Simulation summary

Within r2SCAN, Zr2GaC [R-3m, rhombohedral] is found to have an atomic volume of 16.9 Å3/atom.
Within DD-RSH-CAM, a B-on-Al antisite in Cu2AlBSe4 [I-4, tetragonal] is found to have a trap level Et − Ev (0/2-) of 3.04 eV and a trap depth Ec − Et (0/2-) of 0.05 eV.
Within HSE06, the (110) surface of double perovskite Ba2MgWO6 (2 O termination above Ba2MgWO2, from the bulk band edges) is found to have an E_vac − E_VBM of 6.94 eV.
Within r2SCAN, a chemically disordered alloy of Al3.75Ru0.25C3 [R-3m, rhombohedral] is found to have a ΔHf of -0.10 eV per atom.